Calculated properties

Sr2IrRuFe2Sn4 (C222) was studied in GGA-PBEsol, where its density of states within about 0.2 eV of the Fermi level equals 1.004 states/eV per atom, its spin polarisation near the Fermi level equals -48.84 % and its largest spin moment on one atom equals 2.135 μB.

Within SevenNet-l3i5 (machine-learned potential), ordered Sr0.25Ca0.75RhSn (I4mm, tetragonal) is found to have a formation energy of -0.69 eV per atom.

Within r²SCAN, Cl3 F1 H2 Na2 (Pm, monoclinic) is found to have a static dielectric constant of 8.8.

Within HSE, I6 Po1 Rb2 (I4/m, tetragonal) is found to have a calculated smallest direct gap of 2.838 eV.

Within r²SCAN, SrZn2P (I-4m2) is found to have a resistivity times mean free path, ρλ (in the basal plane) of 19.33 10⁻¹⁶ Ω m² and a resistivity times mean free path, ρλ (along c) of 27.43 10⁻¹⁶ Ω m².

Cs2KIn2I5 (C2/m) was studied in GGA-PBEsol, where its hole mass (harmonic mean over directions) equals 1.868 m_e, its energy of mixing from Cs3In2I5 and K3In2I5 in the C2/m structure equals 1.602 meV/atom and its highest zone-centre vibration of the computed cell equals 106.4 cm⁻¹.

Within MS1, Cd4MgS5 (I-4m2) (remark: doubtful: it includes the strain energy of another functional's geometry) is found to have a formation energy of -0.83 eV per atom.

Within PET-OMAD-S (machine-learned potential), Au1 Mg1 Se4 Zn2 (I-42m, tetragonal) (remark: without LO-TO splitting) is found to have a highest zone-center phonon frequency of 289 cm⁻¹.